DFT results

When rhombohedral CdZn4Se4Te (R3m, rhombohedral) ((0001) biaxial strain, ε = +2%) is calculated with PET-OMat-S (machine-learned potential), the strain energy is 5.392 meV/atom and the average in-plane normal stress (+ tensile, − compressive) is 1.659 GPa. We ran PET-OMAD-S (machine-learned potential) on Hf3ZrSb2As2 (P-3m1) (+3% biaxial strain in the (10-10) plane, other dimensions held) and found that its strain energy is 28.73 meV/atom and its average in-plane normal stress (+ tensile, − compressive) is 6.826 GPa. When TlVF8 (Amm2) (+2% uniaxial strain along [001]) is calculated with r²SCAN, the strain energy is 0.350 meV/atom and the applied uniaxial stress (σ > 0 for tension) is 0.577 GPa. When rhombohedral CuInSn2O6 (R3, rhombohedral) (-3% axial strain in the [0001] direction) is calculated with PET-OMat-S (machine-learned potential), the strain energy is 3.823 meV/atom and the applied uniaxial stress (σ > 0 for tension) is -3.153 GPa. When orthorhombic Sn4Se3Te (Cmmm, orthorhombic) (+2.4% biaxial strain parallel to (010), zero out-of-plane strain) is calculated with r²SCAN, the strain energy is 12.79 meV/atom and the average in-plane normal stress (+ tensile, − compressive) is 2.866 GPa. When Ru7Co (Fm-3m) (-1.6% biaxial strain in the (001) plane) is calculated with PET-OMat-S (machine-learned potential), the strain energy is 9.543 meV/atom and the average in-plane normal stress (+ tensile, − compressive) is -7.375 GPa. We ran GGA-PBEsol on monoclinic Al2SSe2 (Cc, monoclinic) (+1% axial strain in the [001] direction) and found that its strain energy is 0.460 meV/atom and its applied uniaxial stress (σ > 0 for tension) is 0.660 GPa. We ran MEAM (force field) on rhombohedral Fe3Ni5 (R-3m, rhombohedral) ((0001) biaxial strain, ε = +0.8%) and found that its strain energy is 1.568 meV/atom and its average in-plane normal stress (+ tensile, − compressive) is 2.706 GPa. We ran r²SCAN on trigonal MoSiGe (P3_212, trigonal) ((11-20) biaxial strain, ε = +0.75%) and found that its strain energy is 2.184 meV/atom and its average in-plane normal stress (+ tensile, − compressive) is 3.336 GPa. We ran GGA-PBEsol on Na2Al2As3 (P21/c) (-2.4% biaxial strain in the (010) plane) and found that its strain energy is 6.537 meV/atom and its average in-plane normal stress (+ tensile, − compressive) is -1.953 GPa. We ran PET-OMat-S (machine-learned potential) on orthorhombic Zr2TiRh3 (Immm, orthorhombic) (+1.5% axial strain in the [001] direction) and found that its strain energy is 1.715 meV/atom and its applied uniaxial stress (σ > 0 for tension) is 2.071 GPa. We ran CHGNet 0.3.0 (machine-learned potential) on cubic Cd3SnTe4 (Pm-3m, cubic) ([110], [001] shear strain component = +0.75%) and found that its strain energy is 0.039 meV/atom and its shear component of the stress tensor is 0.054 GPa.